vapor-phase ligand metathesis of SiH(OCH<sub>3</sub>)<sub>3</sub> with SiH<sub>4</sub> giving SiH<sub>2</sub>(OCH<sub>3</sub>)<sub>2</sub> and SiH<sub>3</sub>OCH<sub>3</sub> by r2SCAN-D4//ωB97X-D3(BJ) (remark: not checked against measurements) -> reaction enthalpy at 298 K 37.9 kJ/mol
gas-phase ligand exchange WOF<sub>4</sub> + (CH<sub>3</sub>)<sub>3</sub>CNH<sub>2</sub> → WO((CH<sub>3</sub>)<sub>3</sub>CNH)F<sub>3</sub> + HF by ωB97M-V//ωB97X-D3(BJ) (remark: this method missed its lab check on transition metals' reaction enthalpies) -> reaction enthalpy at 298 K 26.4 kJ/mol, Gibbs energy of reaction at 100 °C and 1 bar 36.9 kJ/mol, Gibbs energy of reaction at 200 °C and 1 bar 40.3 kJ/mol, Gibbs energy of reaction at 300 °C and 1 bar 43.5 kJ/mol, Gibbs energy of reaction at 400 °C and 1 bar 46.6 kJ/mol
gas-phase reaction Ru(C2H5)Cp(CO)2 + C6H5OH → Ru(OC6H5)Cp(CO)2 + C2H6, second reactant: a molecular model of a phenolic hydroxyl; surface modeled: an oxidised carbon mask, or a resist by PW6B95-D3(BJ)//ωB97X-D3(BJ) (remark: not checked against measurements) -> reaction enthalpy at 298 K -15.8 kJ/mol
vapor-phase ligand metathesis of MoI<sub>4</sub> with BCl<sub>3</sub> giving MoClI<sub>3</sub> and BCl<sub>2</sub>I by r2SCAN-D4//ωB97X-D3(BJ) (remark: not checked against measurements) -> reaction enthalpy at 298 K 34.6 kJ/mol
gas-phase proton-transfer reaction Ti(NH<sub>2</sub>)Br<sub>3</sub> + NH<sub>3</sub> → Ti(NH<sub>2</sub>)<sub>2</sub>Br<sub>2</sub> + HBr by CCSD(T)//ωB97X-D3(BJ) (remark: the same calculation in ωB97M-V missed its lab check on transition metals' reaction enthalpies) -> reaction enthalpy at 298 K 67.2 kJ/mol
homogeneous gas-phase protolytic reaction between RhCl2I and HI producing RhClI2 and HCl by r2SCAN-D4//ωB97X-D3(BJ) (remark: the same calculation in ωB97M-V missed its lab check on transition metals' reaction enthalpies; a ground state's spin is unsure) -> reaction enthalpy at 298 K -18.6 kJ/mol
gas-phase proton-transfer reaction NbI<sub>5</sub> + H<sub>2</sub>O<sub>2</sub> → Nb(OOH)I<sub>4</sub> + HI by r2SCAN-D4//ωB97X-D3(BJ) (remark: the same calculation in ωB97M-V missed its lab check on transition metals' reaction enthalpies) -> reaction enthalpy at 298 K -45.2 kJ/mol
vapor-phase ligand metathesis of GaH(CH<sub>3</sub>)<sub>2</sub> with SiH<sub>4</sub> giving GaH<sub>2</sub>(CH<sub>3</sub>) and SiH<sub>3</sub>CH<sub>3</sub> by PBE0-D3(BJ)//ωB97X-D3(BJ) (remark: not checked against measurements) -> reaction enthalpy at 298 K -8.9 kJ/mol
gas-phase insertion reaction of GeH<sub>2</sub> with SiCl<sub>4</sub> giving GeH<sub>2</sub>ClSiCl<sub>3</sub> by PBE0-D3(BJ)//ωB97X-D3(BJ) -> reaction enthalpy at 298 K -167.1 kJ/mol
gas-phase proton-transfer reaction WO(CH<sub>3</sub>O)<sub>2</sub>Cl<sub>2</sub> + CH<sub>3</sub>OH → WO(CH<sub>3</sub>O)<sub>3</sub>Cl + HCl by ωB97M-V//ωB97X-D3(BJ) (remark: this method missed its lab check on transition metals' reaction enthalpies) -> reaction enthalpy at 298 K 6.6 kJ/mol, Gibbs energy of reaction at 100 °C and 1 bar 8.5 kJ/mol, Gibbs energy of reaction at 200 °C and 1 bar 9.4 kJ/mol, Gibbs energy of reaction at 300 °C and 1 bar 10.3 kJ/mol, Gibbs energy of reaction at 400 °C and 1 bar 11.1 kJ/mol
gas-phase insertion reaction of SiHCl with SiCl(CH<sub>3</sub>)<sub>3</sub> giving CH<sub>3</sub>SiHClSiCl(CH<sub>3</sub>)CH<sub>3</sub> by ωB97M-V//ωB97X-D3(BJ) -> reaction enthalpy at 298 K -173.8 kJ/mol, Gibbs energy of reaction at 100 °C and 1 bar -115.9 kJ/mol, Gibbs energy of reaction at 200 °C and 1 bar -99.5 kJ/mol, Gibbs energy of reaction at 300 °C and 1 bar -83.1 kJ/mol, Gibbs energy of reaction at 400 °C and 1 bar -66.7 kJ/mol
gas-phase ligand exchange Sc(Me-amd)Cp2 + SiH3N(CH3)2 → Sc(N(CH3)2)Cp2 + SiH3N(C(CH3)(NCH3))(CH3), Me-amd: N,N'-dimethylacetamidinate by PW6B95-D3(BJ)//ωB97X-D3(BJ) (remark: not checked against measurements) -> reaction enthalpy at 298 K 106.8 kJ/mol
the gas-phase silylation WOF4 + Si2Cl6 → WO(SiCl3)F3 + SiCl3F by ωB97M-V//ωB97X-D3(BJ) (remark: not checked against measurements) -> reaction enthalpy at 298 K -17.3 kJ/mol, Gibbs energy of reaction at 100 °C and 1 bar -24.4 kJ/mol, Gibbs energy of reaction at 200 °C and 1 bar -26.5 kJ/mol, Gibbs energy of reaction at 300 °C and 1 bar -28.7 kJ/mol, Gibbs energy of reaction at 400 °C and 1 bar -30.8 kJ/mol
gas-phase reaction Ir(hfac)(CO) + CH<sub>3</sub>OH → IrH(CH<sub>3</sub>O)(hfac)(CO), hfac: hexafluoroacetylacetonate by r2SCAN-D4//ωB97X-D3(BJ) (remark: the same calculation in ωB97M-V missed its lab check on transition metals' reaction enthalpies) -> reaction enthalpy at 298 K -146.8 kJ/mol
the gas-phase abstraction Ir(acac)3 + CH3 → Ir(CH3C(O)CHC(CH2)O)(acac)2 + CH4, acac: acetylacetonate by r2SCAN-D4//ωB97X-D3(BJ) (remark: the same calculation in ωB97M-V missed its lab check on transition metals' reaction enthalpies) -> reaction enthalpy at 298 K -53.3 kJ/mol
vapor-phase ligand metathesis of SiH(OCH<sub>3</sub>)<sub>3</sub> with BH<sub>3</sub> giving SiH<sub>2</sub>(OCH<sub>3</sub>)<sub>2</sub> and BH<sub>2</sub>OCH<sub>3</sub> by CCSD(T)//ωB97X-D3(BJ) (remark: not checked against measurements) -> reaction enthalpy at 298 K -33.2 kJ/mol